* tetragonal WAlGe [I4mm]: DFT-HSE06 average DOS within approximately ±0.4 eV of the Fermi level 0.342 states/eV per atom
* PdIn [Pm-3m], Lu substituting for In, 1 in 16: DFT-HSE06 average DOS within approximately ±0.4 eV of the Fermi level 0.281 states/eV per atom
* hexagonal TaW3S2Se6 [P-6m2], As_Se (site 1 of 3), 1 in 18: SCAN+rVV10 average DOS within approximately ±0.4 eV of the Fermi level 0.188 states/eV per atom
* TiNbC [R3m]: DFT-r2SCAN average DOS within approximately ±0.4 eV of the Fermi level 0.669 states/eV per atom
* Mo3Si4 [I4/mmm], neutral Mo vacancy (10-fold site), 35-atom cell: DFT-HSE06 average DOS within approximately ±0.4 eV of the Fermi level 0.247 states/eV per atom
* orthorhombic CaLa3Se4 [Cmmm], I_Se (next to 2 Ca and 4 La), 1 in 16: DFT-PBEsol average DOS within approximately ±0.4 eV of the Fermi level 0.538 states/eV per atom
* CuMoO4-III [P-1], Sb substituting for Cu, 1 in 4: DFT-PBEsol (remark: not the ground state) average DOS within approximately ±0.4 eV of the Fermi level 0.301 states/eV per atom, total magnetization of the cell 0.000 Bohr magnetons, largest local magnetic moment (spin contribution) 0.000 Bohr magnetons
* cubic Zr4Co7Ge6 [Im-3m]: DFT (LDA) average DOS within approximately ±0.4 eV of the Fermi level 0.565 states/eV per atom
* tetragonal ordered SrAu2Ga0.5Al1.5 [P-4m2], neutral v_Sr, 30-atom cell: rMS-RPBEl average DOS within approximately ±0.4 eV of the Fermi level 0.464 states/eV per atom
* La6In2NO [Fm-3m], neutral O vacancy, 40-atom cell: DFT-HSE06 average DOS within approximately ±0.4 eV of the Fermi level 0.468 states/eV per atom
* Zr3TaSe8, P_Se (site 4 of 4) in a sheet, 12.5% P: DFT-HSE06 average DOS within approximately ±0.4 eV of the Fermi level 0.073 states/eV per atom
* trigonal In2GaTe3 [P-3m1], Sn_Ga, 1 in 4: DFT (LDA) average DOS within approximately ±0.4 eV of the Fermi level 0.459 states/eV per atom
* tetragonal Y3CuAg2 [P4/mmm]: r2SCAN+D3(BJ) (remark: doubtful) average DOS within approximately ±0.4 eV of the Fermi level 0.666 states/eV per atom
* tetragonal WMoRhAl5 [P4/mmm]: DFT-r2SCAN average DOS within approximately ±0.4 eV of the Fermi level 0.592 states/eV per atom
* Cs2PdCuCl6 [I4/mmm], neutral Cl vacancy (next to 1 Cu and 1 Pd), 30-atom cell: DFT-HSE06 average DOS within approximately ±0.4 eV of the Fermi level 0.185 states/eV per atom
* triclinic Ca3IrSn3 [P-1], neutral Ca_i, 28-atom cell: DFT-HSE06 average DOS within approximately ±0.4 eV of the Fermi level 0.292 states/eV per atom
* orthorhombic IrNi3Ge2 [Pmc2_1], neutral v_Ni (4-fold site), 24-atom cell: DFT-HSE06 average DOS within approximately ±0.4 eV of the Fermi level 0.256 states/eV per atom
* monoclinic Ba8RhPtAg2 [P2/m]: MVS average DOS within approximately ±0.4 eV of the Fermi level 0.658 states/eV per atom
* L12 NbRu3, Hf_Ru, 1 in 24: DFT-r2SCAN average DOS within approximately ±0.4 eV of the Fermi level 1.019 states/eV per atom
* LaCuO3 [Imma], neutral O interstitial, 40-atom cell: HSE12s average DOS within approximately ±0.4 eV of the Fermi level 0.233 states/eV per atom
* tetragonal ordered TaW0.8Mo0.2 [P4/mmm], Mn_Ta (site 3 of 3), 1 in 20: DFT-PBEsol average DOS within approximately ±0.4 eV of the Fermi level 0.678 states/eV per atom
* cubic Sr4CaB3N6 [Im-3m]: DFT-r2SCAN average DOS within approximately ±0.4 eV of the Fermi level 0.401 states/eV per atom
* triclinic ordered GaAs0.375Sb0.625 [P1]: HSE12 average DOS within approximately ±0.4 eV of the Fermi level 0.015 states/eV per atom
* orthorhombic Sr2Au4AgGa3 [C222]: DFT-r2SCAN average DOS within approximately ±0.4 eV of the Fermi level 0.403 states/eV per atom